DFT results

Q: What does r²SCAN+rVV10 give for K2La2PaS6 in C2/m, #12?
A: The magnetization M is 0.09 μB/atom.

Task: estimate the r²SCAN+rVV10 result for Cs4MnAs2S8 in P-1, #2.
Answer: magnetization M 0.00 μB/atom

Task: estimate the r²SCAN+rVV10 result for Na2PaSnTe4 in P2/m.
Answer: magnetization M 0.12 μB/atom

Q: What does r²SCAN+rVV10 give for KCeGeS4 in P21, #4?
A: The magnetization M is 0.14 μB/atom.

Task: estimate the r²SCAN+U result for MnCrTiO6 in P42nm, #102.
Answer: magnetization M 0.56 μB/atom

Q: What does r²SCAN+U give for TlSrPuCl6 in P-31c, #163?
A: The magnetization M is 0.56 μB/atom.

Task: estimate the r²SCAN+U result for Ca3PuO6 in R-3, #148.
Answer: magnetization M 0.20 μB/atom

Q: What does r²SCAN+rVV10 give for KFeZrSe3 in P21/m?
A: The magnetization M is 0.00 μB/atom.

Q: What does r²SCAN give for CaMnPa2O8 in Cmmm?
A: The magnetization M is 0.00 μB/atom.

Q: What does r²SCAN+U+rVV10 give for Rb3TlMn2Cl9 in P-3m1, #164?
A: The magnetization M is 0.00 μB/atom.

Q: What does r²SCAN+U give for Cs2MgV3F12 in C2/m?
A: The magnetization M is 0.39 μB/atom.

Q: What does r²SCAN+rVV10 give for K2UI8 in C2/m, #12?
A: The magnetization M is 0.00 μB/atom.